{"formula": "O_i in low-density a-InGaZnO₄ (ρ = 5.24 g/cm³)", "case": "site whose relaxed q = 0 state is a peroxy group, bonds in Å: first O to Ga 1.93 and In 2.28, second O to Zn 1.96 and In 2.22", "xc": "HISS", "remark": "a learned potential made the glass; not checked against measurements, and a related check on crystals missed; a single hole may be bound too weakly; one site in one model; a lower form of another sort isn't counted", "effective correlation energy U [eV]": -0.57}
{"formula": "N vacancy near the interface of SiO₂ on Si₃N₄", "case": "distance to interface 2 = 3.6 Å, in a-Si₃N₄, Si coordination number 3", "xc": "HSE06", "remark": "one site in one model; not converged with the cell's size; this method missed its lab check", "effective correlation energy U (charge 0) [eV]": 1.30}
{"formula": "interstitial C near the interfaces of SiO₂ on 4H-SiC(0001) and (000-1)", "case": "Si face ((0001)) of 4H-SiC under SiO₂, 4.2 Å into the 4H-SiC from interface 1, q = +2: bonded to 1 C + 2 Si, q = -2: bonded to 1 C + 3 Si", "xc": "HSE06", "remark": "one site in one model; a lower state of another sort isn't counted; its depth differs with its charge; this method missed its lab check", "effective correlation energy U (charge 0) [eV]": 1.09, "effective correlation energy U (charge -1) [eV]": 0.58}
{"formula": "an N dangling bond (backed by three Ga) near the interface of Al2SiO5 on GaN(0001)", "case": "1.2 Å into the GaN from interface 2, the N face, (000-1), of GaN against Al2SiO5", "xc": "HISS", "remark": "one site in one model; the same calculation in HSE06 failed its lab check on Si and SiC", "effective correlation energy U (charge 0) [eV]": 0.72}
{"formula": "interstitial O₂ molecule in amorphous In-Ga-Zn oxide (In:Ga:Zn = 1:3:2)", "case": "site bordering a void, geometry at charge 0: spin-triplet O₂, both O atoms without metal bonds", "xc": "DD-PBE0", "remark": "a learned potential made the glass; not checked against measurements, and a related check on crystals missed; one site in one model", "effective correlation energy U [eV]": -0.06}
{"formula": "N on O's site in amorphous Ga2O3", "case": "at an O site originally bonded to Ga at 1.86 Å, Ga at 1.89 Å, Ga at 1.96 Å", "xc": "HSE06 (relaxed in HSE06)", "remark": "a learned potential made the glass; not checked against measurements, and a related check on crystals missed; one site in one model", "effective correlation energy U [eV]": 0.35}
{"formula": "interstitial H near the interface of pseudomorphic Si₀.₇₅Ge₀.₂₅ on Si(001)", "case": "1.3 Å deep in Si₀.₇₅Ge₀.₂₅ from interface 1, bonded to 2 Si in the +1 charge state and to 1 Si in the -1 state", "xc": "TASK", "remark": "one site in one model; its depth differs with its charge; the same calculation in HSE06 missed its lab check", "effective correlation energy U (charge 0) [eV]": -0.22}
{"formula": "C dangling bond back-bonded to three Si atoms near the Al₂O₃/4H-SiC(0001) interface", "case": "at a depth of 1.0 Å in 4H-SiC, measured from interface 2 between its C face (0001̄) and Al₂O₃", "xc": "HISS", "remark": "one site in one model; the same calculation in HSE06 failed its lab check", "effective correlation energy U (charge 0) [eV]": 1.97}
{"formula": "N on O's site in amorphous In-Zn oxide (In:Zn = 1:3)", "case": "at an O site originally bonded to Zn at 1.93 Å, Zn at 2.02 Å, Zn at 2.03 Å, In at 2.11 Å", "xc": "HISS", "remark": "a learned potential made the glass; not checked against measurements, and a related check on crystals missed; a single hole may be bound too weakly; one site in one model", "effective correlation energy U [eV]": 0.12}
{"formula": "O_i in a-In-Ga-Zn-O (In:Ga:Zn = 3:1:1)", "case": "site whose relaxed q = 0 state is a peroxy group, bonds in Å: first O to Ga 1.97 and In 2.19, second O to Zn 2.01 and In 2.20", "xc": "DD-PBE0", "remark": "a learned potential made the glass; not checked against measurements, and a related check on crystals missed; a single hole may be bound too weakly; one site in one model; a lower form of another sort isn't counted", "effective correlation energy U [eV]": -1.41}
{"formula": "N on O's site in amorphous In-Ga-Zn oxide (In:Ga:Zn = 1:2:1)", "case": "at an O site originally bonded to Ga at 1.88 Å, Zn at 2.03 Å, Zn at 2.12 Å, In at 2.32 Å", "xc": "HSE06", "remark": "a learned potential made the glass; not checked against measurements, and a related check on crystals missed; a single hole may be bound too weakly; one site in one model", "effective correlation energy U [eV]": -0.48}
{"formula": "interstitial O₂ molecule in amorphous In-Ga-Zn oxide (In:Ga:Zn = 2:1:3)", "case": "at the edge of a void, settling at charge 0 as a triplet O₂ molecule attached by a 2.63 Å O–In bond, the remaining O having zero metal coordination", "xc": "HSE06", "remark": "a learned potential made the glass; not checked against measurements, and a related check on crystals missed; one site in one model", "effective correlation energy U [eV]": 0.03}
{"formula": "interstitial O in amorphous In-Ga oxide (In:Ga = 3:1)", "case": "at a site where it rests at charge 0 as a peroxide ion, with O bonded to In at 2.12 Å, In at 2.24 Å, and O bonded to In at 2.20 Å, In at 2.28 Å", "xc": "r2SCAN", "remark": "a learned potential made the glass; not checked against measurements, and a related check on crystals missed; a single hole may be bound too weakly; one site in one model", "effective correlation energy U [eV]": -0.34}
{"formula": "V_O near the a-SiO₂/a-InGaZnO₄ interface", "case": "distance to interface 1 = 4.1 Å, in a-SiO₂, Si coordination number 2", "xc": "HISS", "remark": "one site in one model; not converged with the cell's size; the same calculation in HSE06 missed its lab check", "effective correlation energy U (charge +1) [eV]": -0.44}
{"formula": "an O vacancy near the interface of Hf0.5Zr0.5O2/SiO2 on Si(001)", "case": "1.8 Å into the amorphous Hf0.5Zr0.5O2 from interface 3, the second interface of SiO2 with Hf0.5Zr0.5O2, at a site bonded to 1 Hf + 1 Si", "xc": "HSE06", "remark": "one site in one model; not converged with the cell's size; a lower structure may be missing; this method missed its lab check", "effective correlation energy U (charge +1) [eV]": -2.57}
{"formula": "nitrogen substituting for oxygen in amorphous indium gallium oxide with In:Ga = 2:1", "case": "O site originally coordinated by two Ga at 1.92 and 1.93 Å and two In at 2.12 and 2.17 Å", "xc": "HISS", "remark": "a learned potential made the glass; not checked against measurements, and a related check on crystals missed; a single hole may be bound too weakly; one site in one model", "effective correlation energy U [eV]": -0.75}